Calculated properties

harmonic transition-state theory on r2SCAN+rVV10//rev-vdW-DF2 predicts that the reaction SiH2OC(CH3)(CHC(CH3)(O))* → SiHOC(CH3)(CHC(CH3)(O))* + H* on Ru(0001) (remark: the same calculation in rev-vdW-DF2 missed its lab check on barriers) has a log10(kf/s⁻¹) at 200 °C of 12.9, a log10(kf/s⁻¹) at 300 °C of 13.1, a log10(kf/s⁻¹) at 400 °C of 13.1 and a log10(k_rev/s⁻¹) at 300 °C, per site at unit coverages of 12.1.

harmonic transition-state theory on RPBE//rev-vdW-DF2 gives the reaction MoH2(cyclo[C(CH2CH2)CHCHCHCH])(EtCp)* → MoH2(EtCp)* + cyclo[C(CH2CH2)CHCHCHCH]* on Mo(110) a log10(kf/s⁻¹) at 200 °C of 9.6, a log10(kf/s⁻¹) at 300 °C of 10.2, a log10(kf/s⁻¹) at 400 °C of 10.7 and a log10(k_rev/s⁻¹) at 300 °C, per site at unit coverages of 4.3.